Computed values

With r²SCAN on HSE06 geometries, we obtain for the oxygen-silicon pair (O_{i}–Si_{Zr}) in monoclinic ZrO2 (P2_1/c) (defect charge +1, electron spin 1/2, point symmetry ~C1) a total oxygen spin population of 1.01 electrons, a total silicon spin population of -0.01 electrons and a total zirconium spin population of 0.00 electrons.
Calculations on the etch step CH3F(g) → CH3 (on 1 O) + F (on 1 Ge) (CH3F breaking its C-F bond) on pristine rutile GeO2(110) (periodic slab with a lateral area of 1.07 nm²) with r²SCAN+rVV10 (remark: sensitive to the slab's thickness; charges from the smooth valence density) yield a net charge of the gas-derived atoms at the transition state from Bader analysis of -0.02 e and a total QTAIM charge of the gas-derived atoms with the reaction products adsorbed of -0.08 e.
Calculations on h-BN-like bulk Al0.67Sc0.33N (layers kept flat) with 8.33% cation-site Zn and 8.33% anion-site O substitution (fully relaxed, single Al28Sc16Zn4N44O4 SQS) with r2SCAN (remark: not checked against measurements) yield an a-axis lattice constant of 3.432 angstrom and a lattice constant c of 4.347 angstrom.
Calculations on the reactant adduct in the vapor-phase ligand-exchange step Si(CH3)3(OCH3) + Al(CH3)3 → Si(CH3)4 + Al(CH3O)(CH3)2 (singlet spin state) with PBE0-D3(BJ)//ωB97X-D3(BJ) (remark: not checked against measurements) yield an enthalpy change from the free reactants at 298 K of -78.8 kJ mol⁻¹.
Calculations on an isolated Pt adatom on W(110) under 1.5% biaxial compressive strain with transition-state theory on r²SCAN+rVV10 (remark: not checked against measurements) yield a k_hop per path along the easiest direction (T = 25 °C) of 3.1 s⁻¹, a k_hop per path along the easiest direction (T = 100 °C) of 610 s⁻¹, a k_hop per path along the easiest direction (T = 250 °C) of 260000 s⁻¹ and a k_hop per path along the easiest direction (T = 400 °C) of 7.2e+06 s⁻¹.
With r2SCAN, we obtain for the recoil ejection of F from the surface of initially bare Ru(0001), then modified (added F: 4.0 per nm²) (kick along the outward normal to the F atom, which has 3 F-Ru bonds to the surface and lies 0.01 Å below the highest atom, 0.76 nm² cell at 0 K) a mean F-Ru bond length between it and the substrate before the kick of 2.26 angstrom, a net Bader charge of the kicked fluorine atom prior to recoil of -0.66 e and an average Bader charge on the bonded Ru neighbours prior to recoil of 0.15 e.
With r2SCAN, we obtain for the zinc-sodium pair (Zn_{Cu}–Na_{Cu}) in cuprite (Cu2O) (charge -1, atom: O with 3 Cu at 1.84 to 1.91 Å, 1 Zn at 2.05 Å and 1 Na at 2.48 Å, 2.1 Å from the defect) a ground-state partial charge on oxygen from Bader analysis of -1.16 e and an O Bader charge variation ΔQ with respect to the perfect lattice of -0.06 e.
With TASK, we obtain for interstitial carbon near the interfaces of SiO2 with the two polar faces of 4H-SiC (model 3) (1.9 Å into the 4H-SiC from interface 1 (4H-SiC Si face (0001) against SiO2), q=+2 bonding 1 C + 2 Si, q=-2 bonding 4 Si) (remark: one site in one model; the defect moves or rebonds away from this site; its depth differs with its charge; the same calculation in HSE06 missed its lab check) a disproportionation energy U_eff for 2 D^q → D^(q+1) + D^(q−1), q = +1 of 0.32 eV, a disproportionation energy U_eff for 2 D^q → D^(q+1) + D^(q−1), q = 0 of 1.00 eV and a disproportionation energy U_eff for 2 D^q → D^(q+1) + D^(q−1), q = -1 of 0.91 eV.
With rev-vdW-DF2//r²SCAN+rVV10, we obtain for the reaction N-AlMe(OiPr)* + N2H4 → N-Al(OiPr)(NHNH2)* + CH4 (co-reactant's ligand exchange; following N-H* + AlMe2(OiPr) → N-AlMe(OiPr)* + CH4; the grafted Al is bonded to one N and two NH2 of the surface) on β-Si3N4(0001) with 6.0 NH2 and 6.0 NH per nm² (1.50 nm² cell) (remark: r2SCAN+rVV10 missed its lab check on barriers; a lower path may exist) an activation energy from the adsorbed state of 1.24 eV, a ΔE_TS (vs. separated reactants) of 0.75 eV and a reverse activation barrier from an intermediate of 1.98 eV.
Calculations on PH3(ads) → PH2(ads) + H(ads) on Al/Cu-terminated η2-CuAl(001) in the b < c < a axis setting with harmonic transition-state theory on optB88-vdW//rev-vdW-DF2 (remark: the same calculation in rev-vdW-DF2 missed its lab check on barriers) yield a decadic logarithm of the forward rate coefficient in s⁻¹ at 200 °C of 8.2, a decadic logarithm of the forward rate coefficient in s⁻¹ at 300 °C of 8.9, a decadic logarithm of the forward rate coefficient in s⁻¹ at 400 °C of 9.4, a log10 of the reverse rate constant in s⁻¹ at 300 °C, per site at unit coverages of 1.8 and a log10 of the probability of reaction per surface impingement from the gas at 300 °C of -0.7.
Calculations on an O atom (bonded to 3 In and 1 Ga at 2.04 to 2.18 Å) in amorphous In-Ga oxide (In:Ga = 3:1) (defect-free, quenched sample 7) with LAK on r²SCAN geometries (remark: such values missed their lab check; a learned potential made the glass) yield a C_Q (e²qQ/h) of ¹⁷O of 1.07 MHz.
With r²SCAN+rVV10, we obtain for a surface O atom (bonded to H and Hf, and to Mo of the adsorbate; accepting an H bond from O; 0.3 Å below the adsorbate-free surface's top heavy atom) beside intact adsorbed MoF6 on hydroxylated monoclinic HfO2(-111), with 2.3 terminal OH, 2.3 bridging OH and 2.3 H2O per nm² (coverage 0.76 per nm²) (remark: a bond of the surface opens) an O–H bond length of 0.97 angstrom, an O–Hf bond length of 2.28 angstrom, an O(surface)-Mo(adsorbate) bond distance of 2.08 angstrom and a H···A hydrogen-bond length (accepted from O) of 1.93 angstrom.
With r²SCAN ΔSCF on r²SCAN+rVV10 geometries, we obtain for a surface Ir atom (bonded to 9 Ir, and to N and Ti of the adsorbate; 0.2 Å above the adsorbate-free surface's top heavy atom) beside the adsorbed product of the step Ti(NMe2)3* → Ti(NMe2)2* + NMe2* (earlier: Ti(NMe2)4 dissociates at its bond to NMe2) on clean Ir(111) surface (surface coverage 0.98 nm⁻²) (remark: its lab check passed, but had no case like this; the product may have lower forms) an Ir 4f7/2 binding energy (referenced to the Fermi level, calibrated to one measured line) of 60.73 eV, an Ir 4f7/2 binding energy shift relative to the substrate peak of -0.08 eV, an Ir 4f7/2 XPS shift due to initial-state effects, measured from the substrate's own peak of -0.19 eV and a final-state contribution to the Ir 4f7/2 core-level shift relative to the substrate peak of 0.11 eV.
With LAK on r²SCAN geometries, we obtain for an O vacancy with one H 2.7 Å away (charge 0; as H on metal; the missing O was bonded to 2 In and 2 Ga; the metals nearest to the vacant site are In at 1.9 Å, Ga at 2.1 Å, In at 2.2 Å, Ga at 2.5 Å and Ga at 3.6 Å) in amorphous InGaO_x (In/Ga = 2/1) (remark: not checked against measurements; a learned potential made the glass; this form is never the stable one in HSE06) an rms EPR linewidth ΔB_rms (whole pattern, In, Ga and H hyperfine structure) of 304.0 mT, an overall ESR hyperfine broadening from In, Ga and H nuclei (standard deviation σ, single dominant nucleus excluded) of 26.0 mT and a spin participation number divided by the number of atoms in the cell (N ≈ 180) of 0.048.
With r²SCAN with HSE06 band edges, we obtain for interstitial Ti in Ga3AlP4 (P-43m) (an ordered alloy, in the growth that favours it most, with chemical potentials relative to the elements of -1.6 eV for Ti) (remark: a lower state may be missing; an unsure finite-size correction; not checked against measurements) a defect formation energy of the +4 charge state for E_F at the valence band edge of 1.17 eV and a defect formation energy of the +3 charge state for E_F at the valence band edge of 1.17 eV.
Calculations on Mg on In's site next to Se on P's site in zinc-blende InP (F-43m) (charge 0, atom: Se with 1 Mg at 2.63 Å and 3 In at 2.70 Å, part of the defect) with PBEsol ΔSCF on r²SCAN geometries (remark: such values missed their lab check, which had only other elements; one k-point can split like atoms by about 0.3 eV) yield a Se 3d core-level binding energy shift relative to substitutional Se on the P site in charge state +1 of -0.33 eV.